DFT results

We ran rSCAN on HfNbTa6Si8 [Amm2] and found that its density of states within about 0.4 eV of the Fermi energy is 0.403 states/eV per atom. When the Ge_Si⁰ defect (next to 2 Ge, 2 Si and 8 Ti) in ordered TiSi0.75Ge0.25 [P2/m] (supercell of 32 atoms) is calculated with SCAN, the density of states within about 0.4 eV of the Fermi energy is 0.563 states/eV per atom. We ran LDA (VWN) on Zr2Ti3Nb [P-6m2] and found that its density of states within about 0.4 eV of the Fermi energy is 1.351 states/eV per atom. When HfZr2WO8 [P-4m2] is calculated with DFT (PBE), the density of states within about 0.4 eV of the Fermi energy is 0.306 states/eV per atom and the mixing enthalpy with respect to P-4m2 Hf3WO8 and P-4m2 Zr3WO8 is 0.292 meV atom⁻¹. When W substituting for Zr (site 1 of 2) in Zr4MoC5 [R-3m] (1 in 12) is calculated with r2SCAN meta-GGA, the density of states within about 0.4 eV of the Fermi energy is 0.254 states/eV per atom. We ran DFT (PBE) on Zr3Ti4N7 [Immm] and found that its density of states within about 0.4 eV of the Fermi energy is 0.399 states/eV per atom. When the V_C⁰ defect in Ti3CN2 [P-3m1] (supercell of 24 atoms) is calculated with DFT (PBE), the density of states within about 0.4 eV of the Fermi energy is 0.393 states/eV per atom. When CuGaSSe [P3m1] is calculated with PBE+D3(BJ), the density of states within about 0.4 eV of the Fermi energy is 0.263 states/eV per atom. When CaCu5-type YCo5 is calculated with r2SCAN meta-GGA, the density of states within about 0.4 eV of the Fermi energy is 1.046 states/eV per atom, the spin polarisation of the electronic states near the Fermi level is -73.81 % and the maximum atom-resolved spin moment is 1.751 μ_B. Measurements on it find an ordered moment of 1.74 μB (CaCu5 type, for Co, neutron diffraction). We ran DFT (PBEsol) on the Mo_i⁰ defect in MoSiC2 [R3m] (supercell of 28 atoms) and found that its density of states within about 0.4 eV of the Fermi energy is 0.408 states/eV per atom. When the Ge_As defect in tetragonal Fe2As (25% Ge substitution) is calculated with DFT (PBE), the density of states within about 0.4 eV of the Fermi energy is 0.968 states/eV per atom, the spin polarisation of the electronic states near the Fermi level is -53.55 %, the total spin magnetic moment of the cell is 14.2 μ_B and the maximum atom-resolved spin moment is 2.473 μ_B. We ran r2SCAN meta-GGA on the Sb_Zn defect in ZnSiAs2 [R3m] (on 1 of 7 sublattice sites) and found that its density of states within about 0.4 eV of the Fermi energy is 0.220 states/eV per atom.